DFT results

When a Si atom (in C3H9Si; bonded to 3 C, and to O of the surface) of reacted SiHMe3 (split into C3H9Si (on O) and H (on Si)) on SiO2 (amorphous, dried, strained and exposed Si, free OH: 1.4/nm²) (coverage 0.69 per nm²) is calculated with r²SCAN ΔSCF on r²SCAN+rVV10 geometries (remark: not checked against measurements; one small patch, and a learned potential made the glass; the surface is metastable, as it has a lower form; other products may be lower), the core-level Si 2p3/2 binding-energy shift (relative to Si bonded to H and 3 C in gaseous SiHMe3) is 0.59 eV, the initial-state part of the Si 2p3/2 shift (relative to Si bonded to H and 3 C in gaseous SiHMe3) is 1.22 eV and the final-state (screening) part of the Si 2p3/2 shift (relative to Si bonded to H and 3 C in gaseous SiHMe3) is -0.63 eV.